rutile TiO₂ [P4₂/mnm], copper on the titanium site (CuTi), charge -1, spin 1, about D2h symmetry, nucleus: Ti with 6 O at 1.92 to 2.00 Å, 3.54 Å from the atom with the most spin, mean of 4 alike | DD-PBE0 on HSE06 geometries (remark: hardly checked against measurements for such a metal) | ⁴⁷Ti isotropic hyperfine coupling constant: -0.29 MHz | titanium-47 axial hyperfine parameter b, defined by A∥ = a + 2b: -0.27 MHz